Calculated properties

Within r2SCAN+rVV10, a 3-atom Pd cluster on Ru(0001), with a quarter layer of O in hcp hollows (2×2) (lowest form found, unreacted with the surface) (remark: this method missed its lab check; rests on an intact structure that is metastable against reacting with the surface; the slab's magnetism may be an artefact; this method wrongly makes the bulk metal magnetic) is found to have an energy per metal atom referenced to the bulk phase of the metal of 0.58 eV.
the TS of the ligand exchange MoO2Cl2(g) + SiH(CH3)3(g) → MoH(O)2Cl(g) + SiCl(CH3)3(g) (singlet path) was studied in ωB97X-D3(BJ), where its r_Si–Cl (forming bond) equals 2.47 angstrom and its Mayer bond order (MBO) of the Si–Cl bond being formed equals 0.49.
the C + As system (two neutral atoms in free space) (lowest electronic state found, head-on collision, by centre-of-mass energy) was studied in scalar-relativistic LDA (remark: not checked against measurements), where its closest-approach distance at 1 eV equals 1.268 angstrom, its closest-approach distance at 3 eV equals 1.232 angstrom, its closest-approach distance at 10 eV equals 1.139 angstrom, its closest-approach distance at 30 eV equals 0.991 angstrom, its closest-approach distance at 100 eV equals 0.763 angstrom and its closest-approach distance at 300 eV equals 0.554 angstrom.
The reaction H2O(g) → O(surface) + H2(g) on Rh(100) slab, initially bare, with O surface coverage of 7.0 atoms per square nanometre (1.15 nm² cell) was studied in r2SCAN+rVV10 (remark: this method missed its lab check; its electronic state is in doubt), where its mean reaction energy between zero coverage and this coverage equals 0.33 eV.
Within r²SCAN, the coincidence interface of tetragonal MoSi2(110) with Ru(0001) (matched at 7:19 surface cells, rotated by 4.2°, Ru strained by 1.6% and 1.3%) (remark: this method missed its lab check; an idealized interface) is found to have a W_adh of 4.24 J/m².
Within rev-vdW-DF2, the band of the skeletal bend at CH bonded to two C and Hf (mixed with the skeletal bend at Hf bonded to five C, two N and O; bend of CH bonded to two C and Hf; the higher in wavenumber of 2 such; 2 modes per cell) at the reacting site before the step O-Hf(C5H5)(NMe2)2* → O-HfH(C5H5)(NMe2)* + MeN=CH2 (earlier: HfCp(NMe2)3 binds at O-H and loses NMe2 as HNMe2) on SiO2(101) (α-cristobalite, 4.9 single silanols/nm²) (1.6 nm² cell) (remark: not checked against measurements) is found to have an absolute IR intensity A per cell (E-field perpendicular to the surface) of 0.3 km/mol.
a free-standing (111) film of 5 cation layers cut from cubic (Fm-3m) HfO2 (at +1.5% biaxial strain, bare, held to its symmetry) was studied in r2SCAN+rVV10 (remark: not checked against measurements; keeps its phase only while its symmetry is held), where its cation layer 1 effective coordination number (layers numbered from the surface, mean of top and bottom) equals 6.9, its cation layer 2 effective coordination number (layers numbered from the surface, mean of top and bottom) equals 7.9 and its cation layer 3 effective coordination number (layers numbered from the surface, mean of top and bottom) equals 8.0.
The Ca_Ga defect in beta-Ga2O3 (octahedral Ga site, charge -1, no free-carrier scattering, 1e20 defects/cm³) was studied in r2SCAN + T-matrix and Boltzmann transport (remark: this method missed its lab check on dopants that give free carriers; the defect's scattering is probably a little low), where its average phonon-defect scattering rate at 1.5 THz equals 1.3 ns⁻¹, its average phonon-defect scattering rate at 2 THz equals 5.1 ns⁻¹, its average phonon-defect scattering rate at 3 THz equals 34 ns⁻¹, its average phonon-defect scattering rate at 4 THz equals 47 ns⁻¹ and its average phonon-defect scattering rate at 6 THz equals 51 ns⁻¹.
layered hexagonal (held flat) Al0.67Sc0.33N with B on 16.7% of the cation sites (clamped to the wurtzite phase's (0001) plane at +3% biaxial strain, one quasi-random Al24Sc16B8N48 cell) was studied in r²SCAN (remark: not checked against measurements), where its energy above the wurtzite film equals 166.0 meV per formula unit.
SiH2Cl2* → SiH2Cl* + Cl* on the Si-terminated TaSi2(10-12) surface was studied in optB88-vdW//rev-vdW-DF2 (remark: not checked against measurements), where its energy of reaction with all species adsorbed separately equals -0.57 eV.
Within PBE0-D3(BJ)/SMD//B3LYP-D4, the hydrolysis of the Ge-Ge bond in GeH(GeH3)F-GeH3 (a cluster model of germanium) in aqueous solution (3 further explicit waters, in pure water, associative path) (remark: this method missed its lab check) is found to have a Gibbs energy change ΔG for forming the prereaction complex from the separated reactants at 25 °C of 19.0 kJ mol⁻¹, a ΔG(INT1, adduct) at 25 °C relative to separated reactants of 20.5 kJ mol⁻¹, a free-energy change at 25 °C on going from the separated reactants to the second transition state (in which Ge–Ge breaks and H is transferred) of 136.0 kJ mol⁻¹, a Gibbs free energy of the second intermediate (bond cleaved, new group on the central atom) relative to the separated reactants at 25 °C of 133.1 kJ mol⁻¹ and a ΔG(separated reactants → product complex) at 25 °C of 24.1 kJ mol⁻¹.
Within HSE06 on r2SCAN geometries, a Zn atom (bonded to 4 O; to 5 O without the defect; 3.24 Å from the defect) at interstitial H (charge -1; as H on metal; nearest metals Ga at 1.6 Å, Ga at 2.9 Å, Ga at 3.1 Å, In at 3.2 Å and In at 3.2 Å) in amorphous In-Ga-Zn-O (In:Ga:Zn = 1:4:1) (remark: such values missed their lab check; a learned potential made the glass; usually not the lowest form at this charge; includes a lasting rearrangement of the glass) is found to have an electric quadrupole interaction constant C_Q(⁶⁷Zn) of 16.9 MHz.
A C atom (in C4H10Al; bonded to 2 H, C and Al; C-C 1.54 Å, C-Al 1.99 Å) of reacted AlEt3 (split into C4H10Al (on O) and C2H5 (on Ga)) on bare amorphous InGaZnO4 (coverage 0.86 per nm²) was studied in HSE06 ΔSCF on r2SCAN+rVV10 geometries (remark: not checked against measurements; one small patch, and a learned potential made the glass; other products may be lower), where its C 1s binding energy shift relative to C bonded to 2 H, C and Al in gas-phase triethylaluminum equals -0.39 eV.
Within transition-state theory on rev-vdW-DF2//r2SCAN+rVV10, the reaction O-[C3H9Si]* + Hf(NMe2)4 → O-Hf(NMe2)3* + [C3H9Si]NMe2 (Hf(NMe2)4 = tetrakis(dimethylamido)hafnium) at a full inhibitor layer of (dimethylamino)trimethylsilane (bound by SiMe3(NMe2) + H* → SiC3H9* + C2H7N; 2.7 per nm²) on amorphous MoO3 with 4.1 OH per nm² (a model of molybdenum's native oxide) (1.46 nm² cell, gas at 10 Pa) (remark: not checked against measurements; a structure isn't fully relaxed; from a constrained structure, not a true saddle; one patch of a glass that a learned potential made; with estimated vibrations) is found to have a log10 of the forward rate constant from the adsorbed state (s⁻¹) at 250 °C of -10.5.
Within r²SCAN, F trapped at a vacancy of Ir in IrAl [Pm-3m] (F next to 6 Al, including the vacancy's formation, F taken from F2 gas, removed Ir referred to the pure element) (remark: not checked against measurements; the real crystal is probably full of vacancies, unlike this ideal one) is found to have a solution energy without ZPE correction of -0.84 eV and a zero-point-corrected energy of solution ΔE_sol of -0.83 eV.
Within HISS, an N vacancy with added F near the interface of Al2O3 on GaN(0001) (1.5 Å into the GaN from interface 1, the Ga face, (0001), of GaN against Al2O3) (remark: one site in one model; not checked against measurements) is found to have a detachment energy of fluorine as a free atom, with the charge state staying at 0 of 5.21 eV and a binding energy relative to an isolated F atom with the Fermi level at the conduction band minimum of GaN (positive = bound) of 4.40 eV.